First-principles data

| Crystal | Case | Method | Remark | Result |
|---|---|---|---|---|
| clean Cu(111) | tricarbonyl(2,3-dimethylbutadiene)ruthenium adsorbed on a full inhibitor layer of pyridine (bound by pyridine → C5H4N* + ½ H2; 4.7 per nm²), less one molecule per cell,, at a gas pressure of 10 Pa, in a 1.48 nm² simulation cell | transition-state theory on r²SCAN+rVV10 | not checked against measurements; with estimated vibrations | common logarithm of the fraction of sites occupied by the intact molecule at equilibrium at 250 °C, disregarding reactions -6.5 |
| clean TiN (100) facet | bis(ethylcyclopentadienyl)ruthenium adsorbed on a full inhibitor layer of chlorotrimethylsilane (bound by SiMe3Cl → SiC3H9* + Cl*; 2.2 per nm²), less one molecule per cell,, at a gas pressure of 10 Pa, in a 1.78 nm² simulation cell | transition-state theory on rev-vdW-DF2//r²SCAN+rVV10 | not checked against measurements; with estimated vibrations | common logarithm of the fraction of sites occupied by the intact molecule at equilibrium at 250 °C, disregarding reactions -2.2 |
| clean Ru(0001) | (1,3-cyclohexadiene)(p-cymene)ruthenium adsorbed on a full inhibitor layer of aniline (bound by aniline → C6H6N* + ½ H2; 1.9 per nm²), at a gas pressure of 10 Pa, in a 1.57 nm² simulation cell | transition-state theory on optB88-vdW//r²SCAN+rVV10 | not checked against measurements; with estimated vibrations | common logarithm of the fraction of sites occupied by the intact molecule at equilibrium at 250 °C, disregarding reactions -3.3 |
| clean W(110) | MoCl5 adsorbed on a full inhibitor layer of trichloro(propyl)silane (bound by Si(nPr)Cl3 → SiC3H7* + 3 Cl*; 1.3 per nm²), less one molecule per cell,, at a gas pressure of 10 Pa, in a 1.48 nm² simulation cell | transition-state theory on r²SCAN+rVV10 | not checked against measurements; the inhibitors move aside, over an unknown barrier; with estimated vibrations | common logarithm of the fraction of sites occupied by the intact molecule at equilibrium at 400 °C, disregarding reactions 0.0 |